1. a-ZrO2 with a Fe3Sc overlayer: DFT (r2SCAN) (remark: a learned potential made the glass; this method failed a lab check: effective work function on HfO₂) metal gate effective work function 3.653 eV
2. a-HfO2 with a crystalline MoW overlayer, with 4.5 O/nm² at the interface: DFT (r2SCAN) (remark: a learned potential made the glass; this method failed its lab check) metal gate effective work function 4.059 eV
3. crystalline W3HfC4 on amorphous Al2O3 with 2 O/nm² between them: DFT (r2SCAN) (remark: a learned potential made the glass; this method failed its lab check) metal gate effective work function 5.304 eV
4. largely disordered Ti3Ba on amorphous HfO2 with 7 O/nm² between them: DFT (r2SCAN) (remark: a learned potential made the glass; this method failed its lab check) metal gate effective work function 3.283 eV
5. a-HfSiO4 with a largely disordered La3Os overlayer: DFT (r2SCAN) (remark: a learned potential made the glass; this method failed its lab check) metal gate effective work function 3.494 eV
6. largely disordered PtTi on amorphous HfO2: DFT (r2SCAN) (remark: a learned potential made the glass; this method failed its lab check) metal gate effective work function 3.958 eV
7. crystalline Hf3ZrC4 on amorphous HfSiO4 with 4.5 O/nm² between them: DFT (r2SCAN) (remark: a learned potential made the glass; this method failed its lab check) metal gate effective work function 3.778 eV
8. a-Al2O3 with a SnW overlayer: DFT (r2SCAN) (remark: a learned potential made the glass; this method failed a lab check: effective work function on HfO₂) metal gate effective work function 4.350 eV
9. CoNb on amorphous ZrO2: DFT (r2SCAN) (remark: a learned potential made the glass; this method failed a lab check: effective work function on HfO₂) metal gate effective work function 3.961 eV
10. crystalline Mg on amorphous ZrO2: DFT (r2SCAN) (remark: a learned potential made the glass; this method failed its lab check) metal gate effective work function 3.400 eV
11. a-ZrO2 with a Nb3Al overlayer: DFT (r2SCAN) (remark: a learned potential made the glass; this method failed a lab check: effective work function on HfO₂) metal gate effective work function 3.771 eV
12. crystalline MoVN2 on amorphous Al2O3: DFT (r2SCAN) (remark: a learned potential made the glass; this method failed its lab check) metal gate effective work function 3.831 eV